Calculated properties

Compound	Case	Theory	Remark	Core-level Al 2p3/2 binding-energy shift (relative to the substrate's own line) [eV]
Al2O3 (amorphous, 7.2 surface OH per nm²)	Al atom (in C6H19AlN3; bonded to 3 N, and to O of the surface) of reacted Al(NMe2)3 (turned into C6H19AlN3 (with H from the slab, on Al and O)), adsorbed at an areal density of 0.90/nm²	PBEsol ΔSCF on r2SCAN+rVV10 geometries	its lab check passed, but had no case like this; one small patch, and a learned potential made the glass; the surface is metastable, as it has a lower form; other products may be lower	0.12